Compound & System & Method & Remark & E$_{onset}$ (O K-edge, σ = 0.25 Mb) [eV] & E$_{centroid}$ (O K-edge XAS, 528–548 eV) [eV] & Energy of the 1st of 3 peaks in the oxygen K-edge X-ray absorption spectrum [eV] & Energy position of oxygen K-edge XANES peak 2 of 3 [eV] & Energy of the 3rd of 3 peaks in the O K-edge XAS spectrum [eV] \\
\hline
reduced-density amorphous InGaZnO$_4$ (ρ = 4.75 g cm⁻³) & O atom (neighbours Ga at 1.88 Å (which has 4 O), Ga at 1.95 Å (4 O), Ga at 2.02 Å (4 O); 1.68 Å from the defect) at an O vacancy (charge +2; the missing O was bonded to 1 In and 2 Ga; nearest metals Ga at 1.9 Å, Ga at 2.0 Å, In at 2.4 Å, Ga at 3.3 Å and Ga at 3.5 Å), spectral broadening 1 eV, measured ZnO peak used as the energy calibration standard & r2SCAN with half a core hole & such values missed their lab check; a learned potential made the glass & 532.23 & 539.07 & 535.4 & 538.8 & 542.1 \\